Computed values

one-shot HSE06 on r²SCAN+rVV10 orbitals and geometries gives a free-standing (011) film of 4 cation layers cut from polar orthorhombic (Pca21) Hf0.5Zr0.5O2 (polar axis c, Hf and Zr in alternate planes, with 3 H2O taken up on each face and 1 × (H⁺ taken off on the positive face and H⁺ added on the negative face) per 37 Å² cell) (remark: not checked against measurements) a surface energy (mean of both faces, relative to the crystal and free H2O at 0 K) of -0.08 J m⁻² and an excess energy over the bulk monoclinic (P21/c) polymorph and free H2O molecules at 0 K of 17.4 meV per cation.